Computed values

Compound, Symmetry, Functional, Density of states at the Fermi energy including spin-orbit interaction [per eV per atom], Atomisation energy per atom including spin-orbit effects [eV per atom]
Hf₄NiCuP₂, Pm, r²SCAN, 0.62, 5.86